First-principles data

With RPBE, we obtain for the (2-1-11) facet of Ti6ON2 (space group #162) an adsorption energy of H by RPBE of -1.25 eV. With RPBE, we obtain for Ti3Cu2CdGa6 (space group P4/mmm) (slab: large) an adsorption energy of H by RPBE of -0.38 eV. With RPBE, we obtain for the (0001) facet of Li2CuP (space group #194) (slab: large) an adsorption energy of H by RPBE of 0.57 eV, an adsorption energy of CO by RPBE of -0.27 eV and an adsorption energy of H less that of CO by RPBE of 0.84 eV. Calculations on the (100) facet of MgHfZr4N6 (space group #65) with RPBE yield an adsorption energy of H by RPBE of -0.17 eV. Calculations on the (210) facet of TaRhGe (space group #62) with RPBE yield an adsorption energy of H by RPBE of -0.42 eV, an adsorption energy of S by RPBE of -1.47 eV and an adsorption energy of H less that of S by RPBE of 1.04 eV. With RPBE, we obtain for the (001) surface of Mg2Pt3Bi (space group P4/nmm) an adsorption energy of H by RPBE of 0.24 eV. Calculations on the (11-20) facet of Pt6InGa5 (space group #189) (slab: large) with RPBE yield an adsorption energy of H by RPBE of -0.20 eV. With RPBE, we obtain for the (0001) facet of Ir5Sn4Po2 (space group #164) (slab: large) an adsorption energy of H by RPBE of 0.22 eV, an adsorption energy of O by RPBE of 2.60 eV and an adsorption energy of H less that of O by RPBE of -2.38 eV. With RPBE, we obtain for the (110) facet of Li2NiSn (space group #216) an adsorption energy of H by RPBE of -0.35 eV. With RPBE, we obtain for Ni2Ge (space group #194) (remark: −0.43 eV on another face) an adsorption energy of H by RPBE of 0.04 eV. With RPBE, we obtain for the (210) facet of NiPtSi (space group #62) an adsorption energy of H by RPBE of -0.28 eV. Calculations on the (0001) facet of CsPd15S2 (space group #147) with RPBE yield an adsorption energy of H by RPBE of 0.05 eV.